Simulation summary

Ca₅Ir₃O₁₂ (P-62m, hexagonal) / rev-vdW-DF2 / density of electronic states g(E) within roughly 0.4 eV on either side of the Fermi level: 0.544 states/eV per atom
KB₂PO₆ (P-1, triclinic) / r2SCAN / volume per atom: 10.6 A^3/atom
YPdZn (10-10) surface (P-62m, hexagonal), thickness t = 6.2 Å / r2SCAN / specific surface energy: 1.41 J/m2
In₃GaSe₄ (R3m, rhombohedral), Se-site Te (site 3 of 4), substitution level 1/16 / SevenNet-l3i5+D3(BJ) (machine-learned potential) / ΔE_sub: 0.38 eV
KO (Cmce), (110) surface, 4.8 Å film / HSE06 / electron affinity χ: 0.72 eV
Nb₅Cr₄Fe (101) surface (P4/mmm, tetragonal), thickness t = 6.0 Å / HSE06 / magnetization M: 0.92 μ_B/atom
ScZrFeSiGe (Cm, monoclinic) / r2SCAN / density of electronic states g(E) within roughly 0.4 eV on either side of the Fermi level: 0.632 states/eV per atom / alloy formation enthalpy from the C2/m parent compounds ScZrFeGe₂ and ScZrFeSi₂: 0.114 meV/atom
NaRuPb₂O₆ (001) surface (P2₁/c, monoclinic), thickness t = 4.0 Å / r2SCAN / IP: 5.27 eV